formula  symmetry  case  functional  remark  formation energy [eV]
TiPt2S2Se4  P-3m1  neutral Pt_Ti defect, relative to the pure elements, supercell of 36 atoms  r2SCAN+D3(BJ)  -  3.78
Sr8ZnBi5  I-4  neutral Zn_Bi defect (site 1 of 2), relative to the pure elements, supercell of 28 atoms  hybrid DFT (HSE06)  doubtful: it includes the strain energy of another functional's geometry  2.93
TaPd9Zn2  P4/mmm  neutral V_Zn defect, relative to the pure elements, supercell of 48 atoms  hybrid DFT (HSE06)  doubtful: it includes the strain energy of another functional's geometry  3.01
AuCu2Sn3  P63/mmc  neutral Au vacancy, 36-atom cell, from the pure elements  hybrid DFT (HSE06)  doubtful: it includes the strain energy of another functional's geometry  0.88
C15 HfMo2  -  neutral V_Mo defect, 24-atom supercell, Hf-rich conditions  PET-OMat-S (machine-learned potential)  -  2.68
SnPt2SSe5  P3m1  neutral V_S defect, relative to the pure elements, supercell of 36 atoms  rVV10  -  1.81
Ba6S5Te  C2/m  neutral V_Ba defect (site 2 of 2), relative to the pure elements, supercell of 36 atoms  r2SCAN+D3(BJ)  -  7.51
ZnSnO3  Pnc2  neutral Sn-on-Zn antisite, 40-atom cell, from the pure elements  hybrid DFT (HSE06)  doubtful: it includes the strain energy of another functional's geometry  2.83